* Cs2TcF7 (P4/nmm): r2SCAN calculated minimum direct energy gap 0.38 eV
* Pt3Se2Br2 (Immm): r2SCAN+rVV10 net magnetic moment μ 0.00 μB per atom
* CaY3Co2N6 (Cm): r2SCAN theoretical density 5.60 g/cm3, energy relative to the most stable decomposition products 80 meV atom⁻¹, E_coh per atom 5.46 eV/atom, electronic density of states at the Fermi level N(E_F) 0.17 per eV per atom
* TaNbOs (Amm2): r2SCAN theoretical density 15.32 g/cm3, energy relative to the most stable decomposition products 55 meV atom⁻¹, E_coh per atom 7.81 eV/atom, electronic density of states at the Fermi level N(E_F) 0.65 per eV per atom
* MnPt3O6 (Cmmm): r2SCAN+U+rVV10 net magnetic moment μ 0.00 μB per atom
* Ba3GaO3(BO3) (P2_1), nonmagnetic calculation: r2SCAN+U formation energy per atom -2.83 eV/atom
* KI3 (R-3m): PBE volume 62.9 Å3/atom
* CsLiGeF6 (Imma): HSE06 calculated band gap E_g 5.81 eV